Simulation summary

Ba6 Cd1 In3 Na2 in No. 71 was studied in BEEF-vdW, where its DOS near EF (about ±0.4 eV) equals 0.918 states/eV per atom.
Within HSE06, Ge3 Pb1 Ti8 in No. 44 is found to have a DOS near EF (about ±0.4 eV) of 0.427 states/eV per atom.
Within PBEsol, Al1 Co1 Si1 in No. 129 is found to have a DOS near EF (about ±0.4 eV) of 0.517 states/eV per atom and a highest Γ-point phonon frequency of the simulation cell of 462.9 cm-1.
Within HISS, Ag2 Au1 O6 Pd3 in No. 10 is found to have a DOS near EF (about ±0.4 eV) of 0.228 states/eV per atom.
Within PBEsol, Au in Fm-3m is found to have a DOS near EF (about ±0.4 eV) of 0.285 states/eV per atom, a free-carrier plasma energy averaged over all directions of 8.930 eV and a bulk resistivity × MFP, directional mean of 8.359 10⁻¹⁶ Ω m². When it is measured, the plasma energy is 8.89 eV (Drude fit to optical data).
Bi1 Pd4 Pt1 in No. 12 was studied in PBEsol, where its DOS near EF (about ±0.4 eV) equals 0.761 states/eV per atom.
Within vdW-DF-cx, Sn2ZrSe5Te in Cm is found to have a DOS near EF (about ±0.4 eV) of 0.376 states/eV per atom.
Within r2SCAN, Ni3 Pd1 Tl8 in No. 221 (remark: doubtful) is found to have a DOS near EF (about ±0.4 eV) of 0.512 states/eV per atom.
Ru3 Ta1 in No. 221 was studied in r2SCAN, where its DOS near EF (about ±0.4 eV) equals 1.067 states/eV per atom and its highest Γ-point phonon frequency of the simulation cell equals 230.1 cm-1.
Ti3TaSe6Te2 in P2/m (on the lattice of Hf3TaSe6Te2) was studied in rVV10, where its DOS near EF (about ±0.4 eV) equals 0.629 states/eV per atom.
Within WC, Au1 Cr2 Ir5 in No. 139 is found to have a DOS near EF (about ±0.4 eV) of 0.990 states/eV per atom, a spin polarisation of the electronic states near the Fermi level of 45.07 % and a largest local magnetic moment (spin contribution) of 2.099 μB.
Within r2SCAN, Hg3 Mn3 Se4 Te2 in No. 156 (remark: not the ground state) is found to have a DOS near EF (about ±0.4 eV) of 0.049 states/eV per atom, a spin polarisation of the electronic states near the Fermi level of 60.98 % and a largest local magnetic moment (spin contribution) of 4.526 μB.
Within HSEsol, Ru3Zn2Ge in P2/m is found to have a DOS near EF (about ±0.4 eV) of 0.740 states/eV per atom.
Au1 Ni1 Sr1 Zn2 in No. 63 was studied in HSE06, where its DOS near EF (about ±0.4 eV) equals 0.404 states/eV per atom and its highest Γ-point phonon frequency of the simulation cell equals 206.7 cm-1.
Within HSE06, Mg5 O6 Ta1 in No. 12 (remark: doubtful: a missing or small moment may come from starting with too little spin, or none) is found to have a DOS near EF (about ±0.4 eV) of 0.217 states/eV per atom.
InGa2N2As in Cm was studied in PBEsol, where its DOS near EF (about ±0.4 eV) equals 0.051 states/eV per atom, its highest Γ-point phonon frequency of the simulation cell equals 590.9 cm-1 and its excess enthalpy over a mechanical mixture of Imm2 In₃N₂As and Imm2 Ga₃N₂As equals -1.105 meV atom⁻¹.
C5 Ge11 in No. 156 was studied in BLYP, where its DOS near EF (about ±0.4 eV) equals 0.149 states/eV per atom.
In1 O3 Sr1 in No. 221 was studied in LDA (VWN), where its DOS near EF (about ±0.4 eV) equals 0.752 states/eV per atom.
Within r2SCAN, Ge1 V1 in No. 198 is found to have a DOS near EF (about ±0.4 eV) of 0.585 states/eV per atom.
Within MS-PBEl, N2 Si1 Ti3 in No. 194 is found to have a DOS near EF (about ±0.4 eV) of 0.375 states/eV per atom.
Within PBEsol, Ba1 Pt1 Zn1 in No. 63 is found to have a DOS near EF (about ±0.4 eV) of 0.457 states/eV per atom.
Ag3 Sb1 in No. 59 was studied in LDA (VWN), where its DOS near EF (about ±0.4 eV) equals 0.258 states/eV per atom.
C1 Cr1 N2 Nb2 in No. 71 (+3% biaxial strain in the (010) plane, other dimensions held) was studied in PBEsol, where its DOS near EF (about ±0.4 eV) equals 0.484 states/eV per atom, its highest Γ-point phonon frequency of the simulation cell equals 676.6 cm-1, its largest local magnetic moment (spin contribution) equals 2.134 μB, its elastic strain energy equals 33.42 meV atom⁻¹ and its half-trace of the in-plane stress tensor (compression negative) equals 15.92 GPa.
V2Ni4AlGa5 in I4/mmm was studied in r2SCAN, where its DOS near EF (about ±0.4 eV) equals 0.481 states/eV per atom, its highest Γ-point phonon frequency of the simulation cell equals 337.5 cm-1 and its excess enthalpy over a mechanical mixture of P4/mmm VNi₂Al₃ and P4/mmm VNi₂Ga₃ equals -17.29 meV atom⁻¹.